Q: What does r2SCAN give for melt-quenched amorphous Fe$_{64}$B$_{29}$Sc$_{7}$ (remark: a learned potential made the glass)?
A: The harmonic heat capacity (100 K) is 0.232 J/(g K), the harmonic heat capacity (150 K) is 0.343 J/(g K), the harmonic heat capacity (200 K) is 0.414 J/(g K), the harmonic heat capacity (250 K) is 0.461 J/(g K), the harmonic heat capacity (300 K) is 0.493 J/(g K) and the harmonic heat capacity (400 K) is 0.531 J/(g K).

Q: What does r2SCAN+rVV10 give for amorphous C72H28 at 2.498 g/cm³ (remark: a learned potential made the glass; the glass is under strong stress)?
A: The harmonic heat capacity (100 K) is 0.101 J/(g K), the harmonic heat capacity (150 K) is 0.241 J/(g K), the harmonic heat capacity (200 K) is 0.410 J/(g K), the harmonic heat capacity (250 K) is 0.593 J/(g K), the harmonic heat capacity (300 K) is 0.779 J/(g K) and the harmonic heat capacity (400 K) is 1.13 J/(g K).

Q: What does r2SCAN+rVV10 give for glassy 41.8La$_{2}$O$_{3}$-58.2HfO$_{2}$ (mol%) (remark: a learned potential made the glass)?
A: The harmonic heat capacity (100 K) is 0.146 J/(g K), the harmonic heat capacity (150 K) is 0.207 J/(g K), the harmonic heat capacity (200 K) is 0.251 J/(g K), the harmonic heat capacity (250 K) is 0.281 J/(g K), the harmonic heat capacity (300 K) is 0.302 J/(g K) and the harmonic heat capacity (400 K) is 0.327 J/(g K).

Q: What does r2SCAN+rVV10 give for glassy 35.6GeO$_{2}$-28.9SiO$_{2}$-24.4TiO$_{2}$-11.1Ta$_{2}$O$_{5}$ (mol%) (remark: a learned potential made the glass)?
A: The harmonic heat capacity (100 K) is 0.196 J/(g K), the harmonic heat capacity (150 K) is 0.292 J/(g K), the harmonic heat capacity (200 K) is 0.368 J/(g K), the harmonic heat capacity (250 K) is 0.429 J/(g K), the harmonic heat capacity (300 K) is 0.477 J/(g K) and the harmonic heat capacity (400 K) is 0.546 J/(g K).

Task: estimate the r2SCAN+rVV10 result for amorphous Si61K30Na9 oxide (remark: a learned potential made the glass).
Answer: harmonic heat capacity (100 K) 0.344 J/(g K), harmonic heat capacity (150 K) 0.482 J/(g K), harmonic heat capacity (200 K) 0.590 J/(g K), harmonic heat capacity (250 K) 0.677 J/(g K), harmonic heat capacity (300 K) 0.749 J/(g K) and harmonic heat capacity (400 K) 0.856 J/(g K)

Task: estimate the r2SCAN+rVV10 result for amorphous Sb40P9Se51 (remark: a learned potential made the glass).
Answer: harmonic heat capacity (100 K) 0.201 J/(g K), harmonic heat capacity (150 K) 0.233 J/(g K), harmonic heat capacity (200 K) 0.247 J/(g K), harmonic heat capacity (250 K) 0.255 J/(g K), harmonic heat capacity (300 K) 0.260 J/(g K) and harmonic heat capacity (400 K) 0.265 J/(g K)

Task: estimate the r2SCAN+rVV10 result for melt-quenched amorphous indium-gallium-zinc-oxygen (14.3 at.% In, 14.3 at.% Ga, 14.3 at.% Zn and 57.1 at.% O) (remark: a learned potential made the glass).
Answer: harmonic heat capacity (100 K) 0.198 J/(g K), harmonic heat capacity (150 K) 0.284 J/(g K), harmonic heat capacity (200 K) 0.350 J/(g K), harmonic heat capacity (250 K) 0.399 J/(g K), harmonic heat capacity (300 K) 0.434 J/(g K) and harmonic heat capacity (400 K) 0.478 J/(g K)

Q: What does r2SCAN+rVV10 give for glassy 51.8ZrO$_{2}$-20.5Ta$_{2}$O$_{5}$-27.7HfO$_{2}$ (mol%) (remark: a learned potential made the glass)?
A: The harmonic heat capacity (500 K) is 0.397 J/(g K) and the harmonic heat capacity (600 K) is 0.411 J/(g K).

Task: estimate the r2SCAN result for melt-quenched amorphous Ca$_{59}$Zr$_{20}$Mg$_{16}$P$_{5}$ (remark: a learned potential made the glass; the alloy has partly unmixed).
Answer: harmonic heat capacity (500 K) 0.519 J/(g K) and harmonic heat capacity (600 K) 0.521 J/(g K)

Task: estimate the r2SCAN+rVV10 result for amorphous B68Y17Si15 oxide (remark: a learned potential made the glass).
Answer: harmonic heat capacity (100 K) 0.269 J/(g K), harmonic heat capacity (150 K) 0.402 J/(g K), harmonic heat capacity (200 K) 0.515 J/(g K), harmonic heat capacity (250 K) 0.613 J/(g K), harmonic heat capacity (300 K) 0.697 J/(g K) and harmonic heat capacity (400 K) 0.830 J/(g K)

Task: estimate the r2SCAN result for melt-quenched amorphous Co$_{34}$Fe$_{29}$B$_{24}$Ta$_{13}$ (remark: a learned potential made the glass).
Answer: harmonic heat capacity (500 K) 0.375 J/(g K) and harmonic heat capacity (600 K) 0.382 J/(g K)

Q: What does r2SCAN+rVV10 give for glassy Si$_{0.89}$Al$_{0.11}$O$_{0.993}$N$_{0.635}$ (remark: a learned potential made the glass)?
A: The harmonic heat capacity (500 K) is 0.968 J/(g K) and the harmonic heat capacity (600 K) is 1.04 J/(g K).

Q: What does r2SCAN+rVV10 give for glassy Si$_{0.7}$Al$_{0.3}$O$_{1.084}$N$_{0.51}$ (remark: a learned potential made the glass)?
A: The harmonic heat capacity (500 K) is 0.978 J/(g K) and the harmonic heat capacity (600 K) is 1.04 J/(g K).

Task: estimate the r2SCAN+rVV10 result for glassy 82.4ZnO-17.6In$_{2}$O$_{3}$ (mol%) (remark: a learned potential made the glass).
Answer: harmonic heat capacity (500 K) 0.500 J/(g K) and harmonic heat capacity (600 K) 0.512 J/(g K)

Task: estimate the r2SCAN+rVV10 result for glassy 50Al$_{2}$O$_{3}$-31.8Sc$_{2}$O$_{3}$-18.2SiO$_{2}$ (mol%) (remark: a learned potential made the glass).
Answer: harmonic heat capacity (500 K) 0.925 J/(g K) and harmonic heat capacity (600 K) 0.969 J/(g K)

Q: What does r2SCAN+rVV10 give for glassy 58.2SiO$_{2}$-24.1B$_{2}$O$_{3}$-17.7Na$_{2}$O (mol%) (remark: a learned potential made the glass)?
A: The harmonic heat capacity (100 K) is 0.337 J/(g K), the harmonic heat capacity (150 K) is 0.494 J/(g K), the harmonic heat capacity (200 K) is 0.625 J/(g K), the harmonic heat capacity (250 K) is 0.735 J/(g K), the harmonic heat capacity (300 K) is 0.829 J/(g K) and the harmonic heat capacity (400 K) is 0.975 J/(g K).

Task: estimate the r2SCAN+rVV10 result for glassy 81.9SiO$_{2}$-6.4B$_{2}$O$_{3}$-11.7ZrO$_{2}$ (mol%) (remark: a learned potential made the glass).
Answer: harmonic heat capacity (500 K) 0.895 J/(g K) and harmonic heat capacity (600 K) 0.954 J/(g K)

Q: What does r2SCAN+rVV10 give for glassy Si$_{42}$S$_{58}$ (remark: a learned potential made the glass)?
A: The harmonic heat capacity (100 K) is 0.326 J/(g K), the harmonic heat capacity (150 K) is 0.456 J/(g K), the harmonic heat capacity (200 K) is 0.553 J/(g K), the harmonic heat capacity (250 K) is 0.621 J/(g K), the harmonic heat capacity (300 K) is 0.669 J/(g K) and the harmonic heat capacity (400 K) is 0.726 J/(g K).

Task: estimate the r2SCAN+rVV10 result for glassy Si$_{0.61}$Y$_{0.39}$O$_{1.119}$N$_{0.457}$ (remark: a learned potential made the glass).
Answer: harmonic heat capacity (500 K) 0.698 J/(g K) and harmonic heat capacity (600 K) 0.735 J/(g K)

Task: estimate the r2SCAN+rVV10 result for amorphous Ge30Te57Se13 (remark: a learned potential made the glass).
Answer: harmonic heat capacity (500 K) 0.235 J/(g K) and harmonic heat capacity (600 K) 0.236 J/(g K)

Q: What does r2SCAN+rVV10 give for glassy Al$_{0.53}$Si$_{0.39}$B$_{0.08}$O$_{0.956}$N$_{0.493}$ (remark: a learned potential made the glass)?
A: The harmonic heat capacity (500 K) is 1.00 J/(g K) and the harmonic heat capacity (600 K) is 1.07 J/(g K).

Q: What does r2SCAN+rVV10 give for glassy Sb$_{26}$Ge$_{12}$S$_{49}$Se$_{13}$ (remark: a learned potential made the glass)?
A: The harmonic heat capacity (500 K) is 0.364 J/(g K) and the harmonic heat capacity (600 K) is 0.368 J/(g K).

Task: estimate the r2SCAN result for melt-quenched amorphous Fe$_{76}$B$_{12}$Co$_{12}$ (remark: a learned potential made the glass).
Answer: harmonic heat capacity (100 K) 0.237 J/(g K), harmonic heat capacity (150 K) 0.331 J/(g K), harmonic heat capacity (200 K) 0.384 J/(g K), harmonic heat capacity (250 K) 0.415 J/(g K), harmonic heat capacity (300 K) 0.435 J/(g K) and harmonic heat capacity (400 K) 0.457 J/(g K)

Q: What does r2SCAN+rVV10 give for amorphous C56H33B11 at 2.242 g/cm³ (remark: a learned potential made the glass; the glass is under strong stress)?
A: The harmonic heat capacity (100 K) is 0.151 J/(g K), the harmonic heat capacity (150 K) is 0.321 J/(g K), the harmonic heat capacity (200 K) is 0.515 J/(g K), the harmonic heat capacity (250 K) is 0.718 J/(g K), the harmonic heat capacity (300 K) is 0.921 J/(g K) and the harmonic heat capacity (400 K) is 1.30 J/(g K).